DFT results

When a sulfur interstitial (S_i) in orthorhombic TiSi2 (Fddd, #70) (S pushes one Si aside and takes its lattice position, S2 atmosphere at 1 bar, barring compound formation) is calculated with RPBE on rescaled r2SCAN geometries (remark: not checked against measurements), the log10 of the solubility in S atoms per host atom (100 °C) is -32.5, the log10 of the solubility in S atoms per host atom (400 °C) is -20.2 and the log10 of the solubility in S atoms per host atom (800 °C) is -14.4.
We ran PBEsol on rescaled r2SCAN geometries on a sulfur interstitial (S_i) in tetragonal CuAl2 (I4/mcm, #140) (H2S and H2 partial pressures of 1 bar each, compound formation neglected) (remark: not checked against measurements) and found that its log10 of the solubility in S atoms per host atom (100 °C) is -11.1, its log10 of the solubility in S atoms per host atom (400 °C) is -7.5 and its log10 of the solubility in S atoms per host atom (800 °C) is -5.8.
When a sulfur interstitial (S_i) in cubic Pd (Fm-3m, #225) (H2S and H2 partial pressures of 1 bar each, compound formation neglected) is calculated with r2SCAN (remark: not checked against measurements; run without spin, though r2SCAN would give the crystal moments), the log10 of the solubility in S atoms per host atom (100 °C) is -7.2, the log10 of the solubility in S atoms per host atom (400 °C) is -5.3 and the log10 of the solubility in S atoms per host atom (800 °C) is -4.3.